Computed values

Task: estimate the r²SCAN result for ordered BeSnAs1.5P0.5 in C2.
Answer: second-order elastic constant C44 61.0 GPa, second-order elastic constant C55 44.3 GPa, second-order elastic constant C66 60.2 GPa, second-order elastic constant C15 -11.4 GPa, second-order elastic constant C25 -1.2 GPa and second-order elastic constant C35 11.3 GPa

Q: What does r²SCAN give for suolunite (Ca2Si2O5(OH)2·H2O)?
A: The second-order elastic constant C44 is 46.1 GPa, the second-order elastic constant C55 is 47.8 GPa and the second-order elastic constant C66 is 47.3 GPa.